{"formula": "brookite TiO2", "sg": "No. 61", "case": "under biaxial strain of +1% in the (001) plane", "lab value": "unstrained TiO2 (anatase, I41/amd): electron mass = 1 m_e (smallest effective mass, slightly oxygen-deficient)", "xc": "GFN1-xTB (tight binding)", "remark": "doubtful", "me* [m0]": 2.86}
{"formula": "ordered HfS1.75Se0.25", "sg": "No. 160", "xc": "GGA-PBEsol", "me* [m0]": 0.24}
{"formula": "Ta2AgNaO6", "sg": "No. 146", "xc": "GGA-PBEsol", "me* [m0]": 0.45}
{"formula": "Ga5AlP6", "sg": "P3m1", "case": "+0.5% uniaxial strain along [1-100]", "xc": "GLLB-SC", "remark": "doubtful", "me* [m0]": 0.19}
{"formula": "SnNi2Sc2Te", "sg": "No. 160", "xc": "GGA-PBEsol", "remark": "doubtful: the gap is so narrow that the bands may be inverted", "me* [m0]": 0.74}
{"formula": "LiSbF6", "sg": "R-3", "xc": "r²SCAN", "me* [m0]": 0.93}
{"formula": "Sn3Se4S2", "case": "2D form, uniaxial strain of +2% in the sheet plane, transverse to the shortest primitive vector, no Poisson relaxation", "xc": "r²SCAN", "me* [m0]": 0.35}
{"formula": "thortveitite-type Mg2As2O7", "case": "+1% axial strain in the [100] direction", "xc": "GGA-PBE", "me* [m0]": 0.39}
{"formula": "Al2InSb3", "sg": "No. 156", "xc": "GGA-PBEsol", "me* [m0]": 0.16}
{"formula": "Ga5BAs6", "sg": "Pmm2", "xc": "GGA-PBEsol", "me* [m0]": 0.07}
{"formula": "CuSe2NbO7", "sg": "No. 63", "xc": "LDA+U", "remark": "doubtful", "me* [m0]": 0.73}
{"formula": "InCsO2", "sg": "No. 194", "case": "pressurized to 8 GPa", "xc": "GGA-PBEsol", "me* [m0]": 0.30}
{"formula": "TiPBr", "sg": "No. 156", "xc": "GGA-PBE", "remark": "doubtful", "me* [m0]": 1.10}
{"formula": "CuSbCl4", "sg": "No. 10", "xc": "vdW-DF2", "me* [m0]": 0.67}
{"formula": "ordered Mg0.125Zn0.875O", "sg": "No. 6", "case": "+1.6% strain along [010], no Poisson relaxation", "xc": "r²SCAN+D3(BJ)", "me* [m0]": 0.21}
{"formula": "alpha-GaPO4", "case": "under biaxial strain of +1.2% in the (0001) plane", "xc": "DFT-LDA", "me* [m0]": 0.49}